DFT results

| crystal | symmetry | case | method | remark | result |
|---|---|---|---|---|---|
| clean monoclinic HfO₂(1̄11) surface | - | C atom (in C4H12NSi; bonded to 3 H and Si; one of 2 alike) of reacted SiMe2(NMe2)2 (split into C4H12NSi (on Hf and O) and C2H6N (on Hf)), coverage 0.76 per nm² | r²SCAN+rVV10 | other products may be lower | bond length C-H 1.09 Å; bond length C-Si 1.85 Å; height above the adsorbate-free surface's top heavy atom 2.9 Å |
| quartz (SiO₂) | P3₂21 | C substitutional on Si next to H at an interstitial site, charge -1, C1 symmetry | PBEsol at r²SCAN's lattice | - | bond length C-H (at the defect) 1.113 Å |
| 0.25 ML O(hcp)/Ru(0001)-(2×2) | - | C atom (bonded to 3 H and C; 5.5 Å above the adsorbate-free surface's top heavy atom; one of 3 alike) of intact adsorbed Si(OEt)4, coverage 0.99 per nm² | r²SCAN+rVV10 | - | bond length C-H 1.09 Å; bond length C-C 1.51 Å |
| clean Mo(110) surface | - | C atom (bonded to H and 2 C, and to Mo of the surface; C-C 1.43 to 1.45 Å, C-surface Mo 2.58 Å) of intact adsorbed aniline, coverage 0.89 per nm² | r²SCAN+rVV10 | - | bond length C-H 1.09 Å; height above the adsorbate-free surface's top heavy atom 2.3 Å |